Simulation summary

We ran HSE06 on the (100) surface of PtGeS (Pca21) (11.7 Å film) and found that its EA is 4.77 eV.